First-principles data

Task: estimate the HSE06 result for Mn$_4$FePtNi$_4$ (space group No. 83) (remark: doubtful: it relaxed to a cell whose proportions differ from the given one's by over 8%).
Answer: density of states within about 0.2 eV of the Fermi energy 0.190 states/eV per atom, spin polarisation near the Fermi level 15.83 % and maximum spin magnetic moment on a single atom 4.263 Bohr magnetons

Task: estimate the SCAN+rVV10 result for Au$_5$AgSb (space group No. 123) (-4.5% biaxial strain in the (100) plane, other dimensions held).
Answer: density of states within about 0.2 eV of the Fermi energy 0.391 states/eV per atom, strain energy 74.02 meV atom⁻¹ and mean biaxial stress (tension positive) -15.39 GPa

Q: What does r2SCAN+D3(BJ)-ATM+SOC give for In$_4$BiS$_3$ (space group No. 139)?
A: The density of states within about 0.2 eV of the Fermi energy is 0.355 states/eV per atom.

Task: estimate the PBEsol result for Fe3PtPd4 (space group Pmmm).
Answer: density of states within about 0.2 eV of the Fermi energy 0.821 states/eV per atom, spin polarisation near the Fermi level -61.54 % and maximum spin magnetic moment on a single atom 3.095 Bohr magnetons

Q: What does AM05 give for PdNi$_2$Sn (space group No. 123)?
A: The density of states within about 0.2 eV of the Fermi energy is 0.614 states/eV per atom and the average Fermi velocity is 1.630 10⁵ m/s.

Q: What does PBEsol give for Sc$_2$Pd$_4$ZnIn (space group No. 166) (-0.75% biaxial strain in the (11-20) plane)?
A: The density of states within about 0.2 eV of the Fermi energy is 0.537 states/eV per atom, the strain energy is 1.287 meV atom⁻¹ and the mean biaxial stress (tension positive) is -1.675 GPa.

Task: estimate the r2SCAN result for Ti$_3$PtSi$_4$ (space group No. 6) (-1.5% uniaxial strain along [001]).
Answer: density of states within about 0.2 eV of the Fermi energy 0.568 states/eV per atom, strain energy 1.023 meV atom⁻¹ and longitudinal stress in uniaxial tension (+) or compression (−) -1.296 GPa

Q: What does PBEsol give for ReTe2 (space group P-3m1)?
A: The density of states within about 0.2 eV of the Fermi energy is 0.652 states/eV per atom, the average Fermi velocity is 3.368 10⁵ m/s, the spin polarisation near the Fermi level is 69.96 % and the maximum spin magnetic moment on a single atom is 1.112 Bohr magnetons.

Q: What does r2SCAN+rVV10 give for NbW$_2$S$_5$Se (space group No. 156)?
A: The density of states within about 0.2 eV of the Fermi energy is 0.445 states/eV per atom.

Q: What does HSE06+D3(BJ) give for CdI2-type ZrTe$_2$ (-1.6% uniaxial strain along [1-100])?
A: The density of states within about 0.2 eV of the Fermi energy is 0.154 states/eV per atom and the average Fermi velocity is 4.498 10⁵ m/s.

Task: estimate the r2SCAN+rVV10 result for Cu$_2$Ge (space group No. 189).
Answer: density of states within about 0.2 eV of the Fermi energy 0.281 states/eV per atom

Task: estimate the r2SCAN result for TaRu4Au (space group F-43m).
Answer: density of states within about 0.2 eV of the Fermi energy 1.338 states/eV per atom, Voigt–Reuss–Hill shear modulus 70.26 GPa, Young's modulus (Voigt–Reuss–Hill average) 193.7 GPa, elastic stiffness c11 346.6 GPa, elastic stiffness c12 226.4 GPa and elastic stiffness c44 77.97 GPa